Simulation summary

r2SCAN run on tetragonal WSi2 (I4/mmm, No. 139) finished: density = 9.90 g/cm³, energy above competing phases = -101 meV/atom, cohesive energy = 6.08 eV/atom, states at Fermi level = 0.06 per eV per atom [observed: density = 9.88 g/cm³ (tetragonal MoSi2 type)]
r2SCAN run on GaNiY(1 0 1) surface (Pnma, No. 62), NSP calculation finished: surface energy = 1.1 J/m²
r2SCAN run on GaMn3N (Pm-3m, No. 221) finished: net magnetic moment = 0.7 μB per atom
r2SCAN run on Ca4Ga2PaTaO12 (P-1) finished: density = 6.16 g/cm³, energy above competing phases = 44 meV/atom, cohesive energy = 6.23 eV/atom
r2SCANh run on PbBi3Ge5O18As (P1, No. 1) finished: theoretical band gap with spin-orbit coupling = 2.96 eV, density = 6.10 g/cm³, energy above competing phases = 52 meV/atom
r2SCAN run on Ca2NH(1 0 1) surface (Pnma, No. 62) (remark: on (101), C next to Ca, H to N) finished: energy of CH4's fragments side by side in r2SCAN = -0.86 eV
r2SCAN+rVV10 run on CaBi2O(BO3)2 (Pnma) finished: bulk modulus = 61 GPa
r2SCAN+D4 run on Te3S2O15 (C2/c, No. 15) finished: formation energy = -1.0 eV per atom
r2SCAN run on Hf26Ta2Mo4C19N13 (P4/mmm) finished: theoretical band gap = 0.0 eV
r2SCAN run on Hf2NbSi2 (P4/mbm) finished: mean energy of a set of vacancies = 3.21 eV
r2SCAN, with faces that a learned potential relaxed and DFT didn't run on Pb2Zr5B8 (P-6m2, No. 187) finished: formation energy of a 5 nm particle, from slabs that a learned potential relaxed and DFT didn't = -0.694 eV per atom
HSE06 run on ordered K0.25Na0.75SnOF3 (Pmc21, No. 26) finished: theoretical least direct gap = 4.85 eV, theoretical band gap with spin-orbit coupling = 4.85 eV, density = 4.06 g/cm³, energy above competing phases = 90 meV/atom
PBEsol run on RhRe (Pmma, No. 51) finished: volume = 14 Å³ per atom
r2SCAN+rVV10 run on CdAgTlTe2(2 0 1) surface (Pnma, No. 62) (remark: may be polar) finished: surface energy = 0.4 J/m²
HSE06+D3 run on TiCd2S4 (I-42m, No. 121) finished: volume = 24 Å³ per atom
r2SCAN run on LiSr5Ag5MnAs6O24 (P1, No. 1) finished: bulk modulus = 68 GPa
PBEsol run on Ta3AuC2 (P-3m1) finished: density = 15.81 g/cm³, energy above competing phases = 11 meV/atom, states at Fermi level = 0.30 per eV per atom
G0W0@r2SCAN run on orthorhombic AlYO3, start: r²SCAN finished: least direct gap by G0W0 from r2SCAN = 8.37 eV, excess of the least direct gap over the band gap by G0W0 from r2SCAN = 0.00 eV
r2SCAN run on TaAl2N4H2 (R-3m, No. 166) finished: net magnetic moment = 0.0 μB per atom
r2SCAN run on ordered Ni2Sn0.5Ge0.5(0 1 1) surface (Pmn21, No. 31), NSP calculation finished: surface energy = 1.3 J/m²
HSE06 run on CrAsO4 (I41md, No. 109) finished: volume = 9 Å³ per atom
rev-vdW-DF2 run on BaK2Te2 (P212121, No. 19) finished: formation energy = -1.2 eV per atom
r2SCAN run on TcSc2(0 0 1) surface (I4/mmm, No. 139) finished: surface energy = 0.8 J/m²
a learned potential, on a structure that the potential relaxed and DFT didn't run on IrGd2Te (P21/m, No. 11) finished: volume by a learned potential, on a structure that it relaxed and DFT didn't = 25.41 Å³ per atom, formation energy by a learned potential, on a structure that it relaxed and DFT didn't = -1.190 eV per atom, energy above rivals by a learned potential, on a structure that it relaxed and DFT didn't = 5 meV per atom
RPBE run on Ni7Ge3(0 1 0) surface (Cmmm, No. 65) finished: adsorption energy of whole H2O in RPBE = -0.17 eV
r2SCAN+rVV10 run on Ba2CaGa2N4 (Pnna) finished: bulk modulus = 85 GPa
r2SCAN run on Al2Nd3NaO8 (Amm2, No. 38) finished: shear modulus = 98 GPa, Young's modulus = 246 GPa
r2SCAN+rVV10 run on YTl8NaTe6 (I4/m, No. 87) finished: formation energy = -0.6 eV per atom
PBEsol run on AcRhSi3 (I4mm), (100) surface finished: surface energy = 1.3 J/m²
r2SCAN+D4 run on UO2(SeO4) (P-1), (100) surface finished: ionization potential = 9.2 eV
r2SCAN+rVV10 run on Sc4GeAs2Te4 (P2/m, No. 10) finished: bulk modulus = 55 GPa
r2SCAN0 run on Hf5BeBa24O36 (P-1, No. 2) (remark: the magnetic order is undecided) finished: largest atomic moment = 0.79 μB, magnetisation = 0.02 T, lead of parallel spins over the best other order = 0.0 meV per magnetic atom